NaScGa2Cl6 (P21/c) by r2SCAN+rVV10 => size of the Sc NMR quadrupolar coupling C_Q 2.33 MHz, highest Sc NQR frequency 0.476 MHz, main component V_zz of the EFG tensor at Ga 1.06 ×10²¹ V/m², η_Q(Ga) 0.44, size of the Ga NMR quadrupolar coupling C_Q 4.40 MHz, highest Ga NQR frequency 2.27 MHz